Computed values

| crystal | theory | minimum bond length from adsorbed-species phosphorus to surface platinum [Å] | F–P bond distance in the adsorbate [Å] |
|---|---|---|---|
| PF₂ on Pt(111) | rev-vdW-DF2 | 2.20 | 1.58 |